Computed values

[r2SCAN meta-GGA] YS2 [#12], temp. 600 K: a-axis lattice thermal conductivity of a single 100 nm grain = 3.4 W m-1 K-1, b-axis lattice thermal conductivity of a single 100 nm grain = 2.7 W m-1 K-1, κ_L ∥ c (within one 100 nm grain) = 2.9 W m-1 K-1
[r²SCAN+rVV10] Ga3AlSe4 [P63mc], at 300 K: a-axis lattice thermal conductivity of a single 100 nm grain = 12 W m-1 K-1, b-axis lattice thermal conductivity of a single 100 nm grain = 12 W m-1 K-1, κ_L ∥ c (within one 100 nm grain) = 0.38 W m-1 K-1